## hexagonal boron nitride, substitutional C impurity at the B site neighboring a vacant N site, at the measured lattice, charge +1, Cs symmetry, atom: the defect's C, with 2 N as neighbours
RPBE results
highest single-atom vibrational wavenumber with all other atoms frozen: 1179 1/cm